Calculated properties

| formula | symmetry | functional | result |
|---|---|---|---|
| BaY2Hf4Te12 | C2/m | r2SCAN | cell volume per atom 36.4 Å3/atom |
| Hf3Sn2N2 | R-3m | r2SCAN | magnetization M 0.00 μ_B/atom |